Calculated properties

At the hybrid DFT (HSE06) level, InPdTiZr (space group #99) shows a theoretical VBM–CBM gap of 0.0 eV. At the DFT (PBEsol) level, SnCu<sub>2</sub>BeTe<sub>4</sub> (space group #82) (under uniaxial strain of -1.6% in the [100] direction) shows a theoretical VBM–CBM gap of 0.0 eV. According to HISS+SOC, BaMnN3 (space group Cmcm) has a theoretical VBM–CBM gap of 0.0 eV. At the optB86b-vdW level, ZrTaV2Ge2 (space group P4mm, no. 99) shows a theoretical VBM–CBM gap of 0.0 eV. According to DFT (r2SCAN), AlNi<sub>2</sub>Ti (space group #194) has a theoretical VBM–CBM gap of 0.0 eV. As measured, AlNi2Ti (Heusler, Fm-3m) has a band gap of 0 eV (a metal, no gap). According to DFT (LDA), In (space group #166) has a theoretical VBM–CBM gap of 0.0 eV. As measured, In (I4/mmm) has a band gap of 0 eV (a metal, no gap). At the hybrid DFT (HSE06) level, InAu<sub>4</sub>Ni (space group #123) (at the lattice parameters of NiAu<sub>4</sub>Ag) shows a theoretical VBM–CBM gap of 0.0 eV. According to HSE12s, SnNbTa (space group #107) has a theoretical VBM–CBM gap of 0.0 eV. According to OFR2, W<sub>2</sub>LaSi<sub>2</sub>C (space group #123) has a theoretical VBM–CBM gap of 0.0 eV. According to rSCAN, RbHI<sub>2</sub> (space group #140) (at the lattice parameters of CsHI<sub>2</sub>) has a theoretical VBM–CBM gap of 4.2 eV. At the TM level, MgAu<sub>2</sub>SiO<sub>4</sub> (space group #12) shows a theoretical VBM–CBM gap of 0.2 eV. According to hybrid DFT (HSE06), TlAl<sub>2</sub>Ir<sub>3</sub>Mn<sub>3</sub>Ta<sub>3</sub> (space group #44) has a theoretical VBM–CBM gap of 1.0 eV.